When Pd8As2P (C2/m, monoclinic) is calculated with DFT-r2SCAN, the a is 14.70 Å, the lattice parameter b is 4.095 Å, the unit-cell edge length c is 5.898 Å, the ρ_calc is 10.30 g/cm3, the average nearest-neighbor distance ⟨d_NN⟩ is 2.425 Å and the ∠(a, c) of the conventional cell is 110.5 °.

When a neutral S vacancy (site 3 of 4) in Sn4S4Se3Te (Pm, monoclinic) (simulation box of 24 atoms) is calculated with r2SCAN+D3(BJ), the average DOS within approximately ±0.4 eV of the Fermi level is 0.113 states/eV per atom.

When CaHfZrIr2 (I-4m2, tetragonal) is calculated with SevenNet-0 (machine-learned potential), the volume is 22.4 A^3/atom.

When CsLiAg2Br4 (I222, orthorhombic) is calculated with DD-RSH-CAM, the calculated bandgap energy is 4.94 eV.

When the TiAu2Zn2 (001) surface (Cmcm, orthorhombic) (thickness t = 6.5 Å) is calculated with DFT-HSE06, the average DOS within approximately ±0.2 eV of the Fermi level is 0.381 states/eV per atom.

When Ir at a substitutional site in face-centered cubic Rh (substitution level 1/27) is calculated with DFT (LDA), the average DOS within approximately ±0.4 eV of the Fermi level is 1.403 states/eV per atom.

We ran DFT-HSE06 on the CuInO3 (11-20) surface (R3m, rhombohedral) (thickness t = 10.2 Å) (remark: doubtful: the cells may differ in a second way, such as a distortion that only some of them made, so their differences needn't come from the stated change) and found that its calculated bandgap energy is 1.59 eV.

We ran HISS on the Rb2TeO2F4 (110) surface (C2/m, monoclinic) (thickness t = 20.7 Å) and found that its electron affinity χ is 1.48 eV.

When the MgAu8Al2 (100) surface (C2/m, monoclinic) (thickness t = 13.8 Å) is calculated with DFT-HSE06, the electron work function is 4.56 eV.

We ran DFT-HSE06 on the K2TiBr4I2 (001) surface (C2/m, monoclinic) (thickness t = 6.2 Å) and found that its calculated bandgap energy is 2.38 eV.

We ran DFT-PBEsol on a Cr dopant on a Ti site in TiPdGe (P31m, trigonal) (substitution level 1/9) and found that its substitution energy is 2.03 eV.

When Cs2ZnSnTe3Se (Cm, monoclinic) is calculated with GAM, the hole effective mass (harmonic mean over directions) is 0.603 m₀ and the Cs2ZnSnTe4–Cs2ZnSnSe4 mixing energy (I-42m endmembers as reference) is 7.332 meV atom⁻¹.